Ta2MoLi (P4/mmm), on the lattice of Ta2MoZn | r²SCAN+SOC | calculated bandgap energy: 0.00 eV
GaMoO4F (P4/nmm, No. 129), 12 GPa | GW (G0W0@HSE06) | calculated bandgap energy: 5.99 eV
chalcopyrite zinc germanium diarsenide (I-42d, No. 122), +3.6% equibiaxial strain in (110) | r²SCAN+D3(BJ) | calculated bandgap energy: 0.16 eV [observed: unstrained ZnGeAs2 (chalcopyrite, I-42d): band gap = 1.15 eV (at Γ)]
L10 AgPd, SL with (m, n) = (1, 1) | SG4 | calculated bandgap energy: 0.00 eV
SrAs2SeS3 (P1) | DD-RSH-CAM | calculated bandgap energy: 2.46 eV
La2PdZnAs2O2 (P-4m2, No. 115), uniaxial strain ∥ [100]: +0.8% | HSEsol+SOC | calculated bandgap energy: 0.00 eV
Zn2Si2PSb3 (C2) | DFT-HSE06 | calculated bandgap energy: 1.29 eV
MgHg2Zn3S6 (P3m1, No. 156) | DD-RSH-CAM | calculated bandgap energy: 2.34 eV
SnCd4Se2Te3 (Cm, No. 8), at the lattice parameters of SnGe4Se2Te3 | DFT-HSE06 | calculated bandgap energy: 0.00 eV
MoOCl4 (I4) | HSE06+D3(BJ) | calculated bandgap energy: 2.31 eV
Cd2Br3Cl3 (C2, No. 5), 1 GPa | optB88-vdW | calculated bandgap energy: 1.91 eV
wolframite-type indium orthovanadate, +3% equibiaxial strain in (001) | DD-RSH-CAM | calculated bandgap energy: 3.96 eV
Ti4Mo3Pt (Pmmm) | DFT (LDA) | calculated bandgap energy: 0.00 eV
Pd3In (P63/mmc) | DFT-PBEsol | calculated bandgap energy: 0.00 eV
KTlCu4Nb2S8 (Pm, No. 6), +1% equibiaxial strain in (100) | DD-RSH-CAM+SOC | calculated bandgap energy: 3.06 eV
Ge3SeTe2 (P3m1), -1.2% biaxial strain in the (0001) plane | DFT (LDA) | calculated bandgap energy: 0.44 eV